formula & case & functional & remark & result \\
\hline
Gd/Ta co-substituted rutile TiO$_{2}$ (1 Gd and 1 Ta per 16 f.u., each replacing one Ti) & lowest arrangement found, stress-free, space group Cm & r2SCAN+rVV10 & not checked against measurements; the rutile cell can't hold a distortion that may lower it & mean bond length of Ti 1.955 Å; shortest bond of Ti 1.838 Å; effective coordination number of Ti 5.8; largest displacement of Ti from its ideal site 0.14 Å; mean bond length of Gd 2.215 Å; shortest bond of Gd 2.170 Å \\
CaTiO$_{3}$ (perovskite, 8 f.u. cell, 6 Nd in place of Ca, 6 Al in place of Ti) & one quasi-random cell, stress-free, space group Pm & r2SCAN+rVV10 & not checked against measurements & mean bond length of Ti 1.931 Å; shortest bond of Ti 1.891 Å; effective coordination number of Ti 5.9; largest displacement of Ti from its ideal site 0.07 Å; largest displacement of O from its ideal site 0.47 Å \\
periodic (101) heterostructure of rutile-structured TiO$_{2}$ and SnO$_{2}$ & 3 and 1 cation planes in turn, stress-free, space group Pc & r2SCAN+rVV10 & not checked against measurements; the rutile cell can't hold a distortion that may lower it & mean bond length of Ti 1.954 Å; shortest bond of Ti 1.887 Å; effective coordination number of Ti 5.8; largest displacement of Ti from its ideal site 0.16 Å; mean bond length of Sn 2.045 Å; shortest bond of Sn 2.020 Å \\
coherent periodic TiO$_{2}$/SiO$_{2}$ multilayer in the anatase structure with (100)-oriented layers & 3 and 1 cation planes in turn, stress-free, space group Pmma & r2SCAN+rVV10 & not checked against measurements & mean bond length of Ti 1.931 Å; shortest bond of Ti 1.886 Å; effective coordination number of Ti 5.9; largest displacement of Ti from its ideal site 0.07 Å; mean bond length of Si 1.810 Å; shortest bond of Si 1.753 Å \\